Relaxed structures from a DFT study of a free-standing (001) film of 6 cation layers cut from brookite (Pbca) TiO2; indexed on a 9.2 × 5.4 × 5.1 Å cell, with 1 × (O replaced by 2 F) on each face per 50 Å² cell

They can include metastable forms, forms that only their symmetry keeps from distorting, and reference structures, such as a clean host or a free molecule. Many lattices were held, and may come from another functional. Learned potentials proposed many of the starting structures, and made any amorphous part.

A film (4 F, 46 O and 24 Ti atoms), relaxed in r2SCAN+rVV10:
74
Lattice="5.4414 0 0 0 9.1668 0 0 0 29.5" pbc="T T F"
O 3.54 2.052 7.001
O 0.796 2.434 6.989
F 4.921 6.678 7.281
Ti 2.309 3.103 7.738
Ti 5.072 1.293 7.781
F 3.448 4.662 7.872
O 0.868 9.012 7.859
O 0.786 4.528 8.645
O 3.577 0.058 8.7
Ti 4.894 5.818 8.838
Ti 2.034 8.209 8.945
O 4.948 2.079 9.459
O 2.216 2.489 9.454
O 3.236 6.651 9.68
O 0.55 7.065 9.795
Ti 3.372 1.147 10.304
Ti 0.557 3.527 10.267
O 4.583 4.674 10.508
O 1.863 9.138 10.516
O 1.882 4.53 11.221
O 4.617 0.075 11.263
Ti 3.222 5.817 11.362
Ti 0.501 7.944 11.508
O 3.354 2.119 11.986
O 0.622 2.491 11.98
O 4.81 6.695 12.321
O 2.117 7.079 12.318
Ti 4.969 1.249 12.887
Ti 2.225 3.386 12.853
O 3.532 4.681 13.075
O 0.825 9.08 13.098
O 3.538 0.094 13.791
O 0.821 4.504 13.788
Ti 4.881 5.726 14.004
Ti 2.201 8.008 14.027
O 2.141 2.488 14.533
O 4.868 2.116 14.557
O 3.303 6.681 14.91
O 0.571 7.052 14.883
Ti 3.238 1.152 15.429
Ti 0.579 3.441 15.423
O 1.89 9.075 15.648
O 4.626 4.662 15.655
O 4.595 0.079 16.334
O 1.913 4.488 16.373
Ti 3.249 5.751 16.572
Ti 0.433 7.929 16.553
O 3.319 2.091 17.131
O 0.64 2.48 17.115
O 2.09 7.041 17.447
O 4.812 6.679 17.469
Ti 4.937 1.267 17.959
Ti 2.194 3.345 18.099
O 3.555 4.631 18.237
O 0.826 9.093 18.167
O 3.576 0.012 18.923
O 0.853 4.495 18.951
Ti 2.085 8.003 19.049
Ti 4.861 5.615 19.205
O 4.85 2.071 19.619
O 2.195 2.514 19.781
O 3.208 6.682 20.003
O 0.514 7.12 19.978
Ti 3.493 0.997 20.465
Ti 0.775 3.55 20.781
O 1.836 9.153 20.759
O 4.694 4.745 20.856
Ti 0.557 8.046 21.543
O 4.546 0.086 21.59
O 2.013 4.529 21.632
Ti 3.086 6.006 21.686
F 0.365 2.446 22.125
O 1.908 7.13 22.45
F 4.67 6.764 22.511
